DFT results

Formula & Space group & Case & Theory & Remark & Result \\
\hline
ScSi$_{2}$TaO$_{8}$ & I-4 & V$_\text{Si}^{×}$ (site 1 of 2), relative to the pure elements, supercell of 48 atoms & hybrid DFT (HSE06) & - & formation energy E$_{f}$ 14.3 eV \\
AgBi$_{3}$O$_{4}$Br$_{2}$ & Amm2 & - & DFT (PBEsol) & - & conduction-band effective mass 0.40 mₑ \\
Hf$_{2}$WTiO$_{8}$(100) slab & Cmm2 & slab thickness = 10.0 Å & PET-OMat-S (machine-learned potential) & - & specific surface energy 1.1 J/m2 \\
LiCrBr4 & P2/m & sheet, 3 layers & r2SCAN+rVV10 & - & conduction-band effective mass 1.06 mₑ \\
W$_{2}$Cr$_{2}$CN$_{3}$ & P-6m2 & C$_\text{i}^{×}$, 32-atom simulation cell & DFT (r2SCAN) & - & electronic density of states near the Fermi level (within about 0.4 eV) 0.567 states/eV per atom \\
BaTiV$_{2}$O$_{8}$(110) slab & C2/m & slab thickness = 14.1 Å & hybrid DFT (HSE06) & - & calculated band gap 2.3 eV \\
Rh$_{2}$PtIn & P4/mmm & V$_\text{Pt}^{×}$, 32-atom simulation cell & hybrid DFT (HSE06) & - & electronic density of states near the Fermi level (within about 0.4 eV) 0.557 states/eV per atom \\
Rb$_{2}$ZnGe & Cmcm & Zn$_\text{Ge}^{×}$, 32-atom simulation cell & PBEsol+D3(BJ) & doubtful: the moment doesn't fit the electron count, so bands are partly filled on this k-mesh & M$_{tot}$ per cell 1.214 μB; maximum local spin moment 0.077 μB \\
K3OBr & P4/mbm & (100) surface, 10.9 Å film & DFT (LDA) & doubtful: it includes the strain energy of another functional's geometry & specific surface energy 0.3 J/m2 \\
TaNb$_{6}$Mo$_{2}$ & C2/m & - & MS1 & - & calculated band gap 0.0 eV \\
Mn$_{2}$FeAl$_{3}$(110) slab & P4/mmm & slab thickness = 6.0 Å & DFT (PBEsol) & - & mean nearest-neighbour (NN) spacing 2.479 Å; geometric slab thickness excluding atomic radii 4.314 Å; minimum interatomic distance 2.415 Å \\
calcium peroxide (CaO$_{2}$) & Pna2$_{1}$ & (100) surface, slab thickness = 10.5 Å & hybrid DFT (HSE06) & - & calculated minimum direct band gap 3.980 eV \\
Sn2NiF6 & P-3 & - & SevenNet-0 (machine-learned potential) & doubtful: it relaxed to a cell whose proportions differ from the given one's by over 8% & bulk modulus B$_{0}$ 32 GPa \\
Ba$_{2}$AuAg$_{3}$Sn$_{4}$ & P-4m2 & V$_\text{Ag}^{×}$ (5-fold site), 30-atom simulation cell & DFT (r2SCAN) & - & average outward relaxation of the first-neighbor shell around the defect -0.115 Å; max. displacement of host atoms 0.194 Å \\
GaAl3As3Sb & Amm2 & Be substituting for Al (next to 2 As and 2 Sb), 1 in 12 & r2SCAN+SOC & - & substitution energy E$_{sub}$ 0.9 eV \\
TbHg(110) slab & Pm-3m & slab thickness = 5.2 Å & DFT (PBEsol) & - & magnetization M 2.9 μB/atom \\
scheelite-type lutetium orthovanadate & - & Sr$_\text{Lu}$, 1 out of 4 & DFT (PBEsol) & - & M$_{tot}$ per cell 0.977 μB; maximum local spin moment 0.108 μB \\
Y$_{5}$Zr$_{3}$N$_{8}$ & R-3m & V$_\text{Y}^{×}$ (site 1 of 3), 32-atom simulation cell & v2-sregTM & - & electronic density of states near the Fermi level (within about 0.4 eV) 0.138 states/eV per atom \\
La$_{3}$RhAl$_{3}$Ge$_{2}$(10-10) slab & P-62m & slab thickness = 18.7 Å & hybrid DFT (HSE06) & - & workfunction 2.6 eV \\
Mg$_{15}$Si & P-6m2 & V$_\text{Mg}^{×}$ (site 5 of 5), 48-atom simulation cell & OFR2 & - & electronic density of states near the Fermi level (within about 0.4 eV) 0.398 states/eV per atom \\
TaAgS$_{2}$(10-10) slab & P6$_{3}$/mmc & slab thickness = 8.5 Å & r2SCAN+D3(BJ)-ATM & - & workfunction 4.3 eV \\
CaAl$_{2}$Se$_{4}$ & - & slab model of the (100) surface, approximately 7 Å thick, indexed in the ordered unit cell, with Te on the outermost Se sites & DFT (PBEsol) & - & electron affinity (EA) 3.4 eV \\
ordered ScSe$_{0.5}$S$_{0.5}$ & R3m & - & PET-OMat-S (machine-learned potential) & - & formation enthalpy -1.8 eV per atom \\
CaZnSbH(11-20) slab & R-3m & slab thickness = 10.8 Å & TM & doubtful: it includes the strain energy of another functional's geometry & specific surface energy 0.6 J/m2 \\